Crystal	Case	Functional	Remark	Removal energy (at the easiest site found, with any ligands taken from the surface) [eV]
hydroxylated α-Al2O3(0001) (15.3 nm⁻² bridging OH) with 5.1 nm⁻² of the OH exchanged for Br	removal of one surface atom as AlBr3(g), 1.37 nm² cell	rev-vdW-DF2//r2SCAN+rVV10	not checked against measurements; a rebuilt layer, which a real surface needn't reach; an upper bound	2.30
α-quartz SiO2(0001), geminal silanol coverage 9.7 nm⁻², after Cl replacement of 6.3 nm⁻² OH	removal of one surface atom as SiCl4(g), 1.44 nm² cell	RPBE//r2SCAN+rVV10	not checked against measurements; a rebuilt layer, which a real surface needn't reach; an upper bound	0.33